formula & symmetry & method & result \\
\hline
PtMgNd$_2$O$_6$ & P2$_1$/c & r²SCAN, quasi-harmonic to first order & direction-averaged linear expansion coefficient α$_L$(300 K) computed with the r2SCAN functional 7.1 ppm/°C; r²SCAN mean coefficient of linear thermal expansion (CLTE) between 300 and 1000 K 8.5 ppm/°C; thermodynamic Gruneisen parameter γ$_{th}$ at T = 300 K from the r2SCAN meta-GGA 1.31; (∂P/∂T)_V at 300 K (r2SCAN) 3.48 MPa/K \\
LaFe4P12 & Im-3 & r²SCAN, quasi-harmonic to first order & direction-averaged linear expansion coefficient α$_L$(300 K) computed with the r2SCAN functional 7.4 ppm/°C; r²SCAN mean coefficient of linear thermal expansion (CLTE) between 300 and 1000 K 8.6 ppm/°C; thermodynamic Gruneisen parameter γ$_{th}$ at T = 300 K from the r2SCAN meta-GGA 1.41; (∂P/∂T)_V at 300 K (r2SCAN) 3.52 MPa/K \\
LiRh2P & Fm-3m & r²SCAN, quasi-harmonic to first order & direction-averaged linear expansion coefficient α$_L$(300 K) computed with the r2SCAN functional 13.5 ppm/°C; r²SCAN mean coefficient of linear thermal expansion (CLTE) between 300 and 1000 K 14.7 ppm/°C; thermodynamic Gruneisen parameter γ$_{th}$ at T = 300 K from the r2SCAN meta-GGA 2.62; (∂P/∂T)_V at 300 K (r2SCAN) 8.12 MPa/K \\
LuRhC2 & Amm2 & r²SCAN, quasi-harmonic to first order & direction-averaged linear expansion coefficient α$_L$(300 K) computed with the r2SCAN functional 9.1 ppm/°C; r²SCAN mean coefficient of linear thermal expansion (CLTE) between 300 and 1000 K 10.1 ppm/°C; thermodynamic Gruneisen parameter γ$_{th}$ at T = 300 K from the r2SCAN meta-GGA 1.60; (∂P/∂T)_V at 300 K (r2SCAN) 4.05 MPa/K \\
Ni$_2$MgLa$_2$ & P4/mbm & r²SCAN, quasi-harmonic to first order & direction-averaged linear expansion coefficient α$_L$(300 K) computed with the r2SCAN functional 16.2 ppm/°C; r²SCAN mean coefficient of linear thermal expansion (CLTE) between 300 and 1000 K 16.8 ppm/°C; thermodynamic Gruneisen parameter γ$_{th}$ at T = 300 K from the r2SCAN meta-GGA 1.49; (∂P/∂T)_V at 300 K (r2SCAN) 2.69 MPa/K \\
SrS2 & I4/mcm & r²SCAN, quasi-harmonic to first order & direction-averaged linear expansion coefficient α$_L$(300 K) computed with the r2SCAN functional 14.5 ppm/°C; r²SCAN mean coefficient of linear thermal expansion (CLTE) between 300 and 1000 K 15.2 ppm/°C; thermodynamic Gruneisen parameter γ$_{th}$ at T = 300 K from the r2SCAN meta-GGA 1.42 \\
monoclinic erbium nickel silicide Er$_{3}$NiSi$_{3}$ & C2/m, monoclinic & r²SCAN, quasi-harmonic to first order & direction-averaged linear expansion coefficient α$_L$(300 K) computed with the r2SCAN functional 10.2 ppm/°C; r²SCAN mean coefficient of linear thermal expansion (CLTE) between 300 and 1000 K 10.9 ppm/°C; thermodynamic Gruneisen parameter γ$_{th}$ at T = 300 K from the r2SCAN meta-GGA 1.57; (∂P/∂T)_V at 300 K (r2SCAN) 3.21 MPa/K \\
NbSmO$_4$ & P2$_1$/c & r²SCAN, quasi-harmonic to first order & direction-averaged linear expansion coefficient α$_L$(300 K) computed with the r2SCAN functional 8.3 ppm/°C; r²SCAN mean coefficient of linear thermal expansion (CLTE) between 300 and 1000 K 9.4 ppm/°C; thermodynamic Gruneisen parameter γ$_{th}$ at T = 300 K from the r2SCAN meta-GGA 1.39; (∂P/∂T)_V at 300 K (r2SCAN) 3.43 MPa/K \\
TaAlO$_4$ & C2/m & r²SCAN, quasi-harmonic to first order & direction-averaged linear expansion coefficient α$_L$(300 K) computed with the r2SCAN functional 3.4 ppm/°C; r²SCAN mean coefficient of linear thermal expansion (CLTE) between 300 and 1000 K 4.8 ppm/°C; thermodynamic Gruneisen parameter γ$_{th}$ at T = 300 K from the r2SCAN meta-GGA 0.81; (∂P/∂T)_V at 300 K (r2SCAN) 2.00 MPa/K \\
InPd$_2$Ho Heusler compound & - & r²SCAN, quasi-harmonic to first order & direction-averaged linear expansion coefficient α$_L$(300 K) computed with the r2SCAN functional 16.3 ppm/°C; r²SCAN mean coefficient of linear thermal expansion (CLTE) between 300 and 1000 K 16.5 ppm/°C; thermodynamic Gruneisen parameter γ$_{th}$ at T = 300 K from the r2SCAN meta-GGA 2.61; (∂P/∂T)_V at 300 K (r2SCAN) 5.66 MPa/K \\
Al$_2$MgS$_4$ & I$\bar{4}$ & r²SCAN, quasi-harmonic to first order & direction-averaged linear expansion coefficient α$_L$(300 K) computed with the r2SCAN functional 6.2 ppm/°C; r²SCAN mean coefficient of linear thermal expansion (CLTE) between 300 and 1000 K 7.3 ppm/°C; thermodynamic Gruneisen parameter γ$_{th}$ at T = 300 K from the r2SCAN meta-GGA 0.52 \\
Ni$_{20}$Mg$_3$P$_6$ & Fm$\bar{3}$m & r²SCAN, quasi-harmonic to first order & direction-averaged linear expansion coefficient α$_L$(300 K) computed with the r2SCAN functional 11.3 ppm/°C; r²SCAN mean coefficient of linear thermal expansion (CLTE) between 300 and 1000 K 12.4 ppm/°C; thermodynamic Gruneisen parameter γ$_{th}$ at T = 300 K from the r2SCAN meta-GGA 1.92; (∂P/∂T)_V at 300 K (r2SCAN) 6.17 MPa/K \\